{"formula": "SiHMe3 adsorbed on fluorinated rutile SnO2(110), with 4.7 terminal F and 4.7 bridging F per nm²", "case": "non-dissociative adsorption, θ = 0.78 nm⁻²", "xc": "r2SCAN+rVV10", "remark": "at best metastable, as a reacted form is lower in r2SCAN+rVV10", "Bader net charge on the adsorbed molecule or its fragments [e]": 0.24, "adsorption-induced change in vacuum level, ΔE_vac [eV]": -1.08}
{"formula": "SiCl4 on NiSi(111) with mixed Ni/Si termination and an iPr-amd precoverage of 1.3 per nm²", "case": "1.54 nm² cell, iPr-amd: N,N'-diisopropylacetamidinate", "xc": "rev-vdW-DF2", "net adsorbate charge (Bader partitioning of the electron density) [e]": -0.04, "adsorption-induced work function shift Δφ [eV]": 0.15, "highest harmonic wavenumber of the adsorbate [cm⁻¹]": 594}